formula	space group	case	method	remark	result
gas-phase dissociation Zr(NMe2)3(SMe)⁻ → Zr(NMe2)3 + SMe⁻	-	-	ωB97M-V//ωB97X-D3(BJ)	not checked against measurements	ΔE_diss(0 K) 2.08 eV
monoclinic HfO2	P21/c	Sr on Hf's site next to W on Hf's site, charge -2, spin 1, about C1 symmetry, nucleus: W with 7 O at 1.95 to 2.24 Å, part of the defect and with the most spin	DFT-HSE06	transition-metal guests' couplings missed their lab check; much of the isotropic part may be the PAW potential's error; the PAW potential made test molecules' isotropic parts too large; the orbital term is left out, and may be large; the isotropic part lacks core polarization; in a test radical the isotropic part was over 25% off the all-electron value	¹⁸³W isotropic hyperfine coupling constant -178 MHz